Calculated properties

Formula, Symmetry, Case, Theory, E_vac − E_VBM [eV]
Si3Ge2Sn(11-20) surface, "P3m1, No. 156", "6.0 Å film, hydrogen-capped", GGA-PBE, 4.7